[HSE06] sinoite (Si2N2O), Si-site vanadium, 0 charge state, S = 1/2, symmetry close to C1: combined contribution of all nitrogen atoms to the net spin magnetisation = 0.00 electrons, combined contribution of all oxygen atoms to the net spin magnetisation = 0.01 electrons, combined contribution of all silicon atoms to the net spin magnetisation = 0.03 electrons, combined contribution of all vanadium atoms to the net spin magnetisation = 0.96 electrons